[TASK] O vacancy in the vicinity of the a-InGaZnO4/a-Al2O3 interface, 0.4 Å deep in a-Al2O3, measured from interface 2 (remark: one site in one model; one charge is only metastable; the defect moves or rebonds away from this site; an unsure charge correction; a lower structure may be missing; the same calculation in HSE06 missed its lab check): Et − Ev (+2/+1), a-InGaZnO4 = 4.74 eV
[HISS] substitutional Cu on an Ga site with added H near the amorphous HfO2/amorphous InGaZnO4 interface, 3.1 Å deep in a-InGaZnO4, measured from interface 1 (remark: one site in one model; not checked against measurements): Et − Ev (+1/0), a-InGaZnO4 = 1.13 eV
[HSE06] an O vacancy with added S near the interface of amorphous SiO2 on amorphous InGaZnO4, 5.6 Å into the amorphous SiO2 from interface 1 (remark: one site in one model; includes a wider rearrangement of the stack; this method missed its lab check): Et − Ev (+2/+1), a-InGaZnO4 = 1.16 eV